DFT results

r2SCAN ΔSCF on r2SCAN+rVV10 geometries gives a Hf atom (in Cl3Hf; bonded to 3 Cl, and to O of the surface) of reacted HfCl4 (split into Cl3Hf (on O) and Cl (on Si)) on amorphous SiO2 surface at a coverage of 4.1 Si-CH3 groups per nm² (coverage 0.69 per nm²) (remark: its lab check passed, but had no case like this; one small patch, and a learned potential made the glass; its calibration, in a metal, may not carry over; other products may be lower; less sure for a transition metal in a compound) a Hf 4f7/2 BE (vs. E_vac of the adsorbate-free surface, one-point calibration to experiment) of 22.76 eV.

ωB97M-V//ωB97X-D3(BJ) predicts that the unimolecular decomposition of SiF3(OAc)(g) to SiF2(OAc)(g) and F(g) (remark: not checked against measurements) has a bond dissociation energy at 0 K of 7.01 eV.